Calculated properties

ordered Ge₀.₁₂₅Si₀.₈₇₅ (Amm2), neutral vacancy on the silicon sublattice (V_Si) (site 3 of 5), 32-site supercell, μ_Si at the Si-rich limit by MACE-MPA-0 (machine-learned potential) => defect formation enthalpy ΔH_f 2.2 eV
Sn2Ge2P2IBr, sheet by DFT (LDA) (remark: doubtful) => EA 4.7 eV
CeAl₂ (Fd-3m), neutral vacancy on the cerium sublattice (V_Ce), 24-site supercell, μ_Al at the Al-rich limit by DFT (PBEsol) => defect formation enthalpy ΔH_f 0.9 eV
Ni2B (I4/mcm), C substituting for B, 1 in 8 by DFT (r2SCAN) => substitution energy E_sub 2.3 eV
tetragonal CsO2 (I4/mmm) by DFT (PBEsol) => formation energy -0.9 eV per atom; vs experiment: formation enthalpy -286.2 kJ/mol (single crystal, 298 K)
ordered Ga₀.₇₅Al₀.₂₅P (R3m) by PBEsol+D3(BJ) => calculated largest energy gap near the Fermi level 1.450 eV, calculated gap between the highest occupied and lowest unoccupied levels 1.450 eV
zinc-blende GaBi (F-43m), (110)-oriented surface, 9.1 Å thin film by PET-MAD-S 1.6 (machine-learned potential) => surface energy σ 0.4 J/m^2
Cs₃BiSbBr₉ (P3m1) by MACE-MPA-0 (machine-learned potential) => ω_max(Γ) of the simulation cell 208.3 cm-1, ΔH_mix relative to Cs₃Bi₂Br₉ (P-3m1) and Cs₃Sb₂Br₉ (P-3m1) -1.008 meV per atom
RuSeTe (Pmn2₁), (100)-oriented surface, 9.9 Å thin film by DFT (PBE) => avg. NN distance r_NN 2.478 angstrom, slab thickness between the outermost nuclei 8.107 angstrom, shortest interatomic distance 2.351 angstrom
InVO₃ (R3c) by PET-OMat-S (machine-learned potential) => C44 55.92 GPa
3R-TaS₂, two-dimensional (2D) nanosheet, 1-layer by PBE+rVV10L => energy of cleavage 0.3 J/m^2
RuRhCoAl₃ (Amm2) by MACE-MPA-0 (machine-learned potential) => incompressibility 194 GPa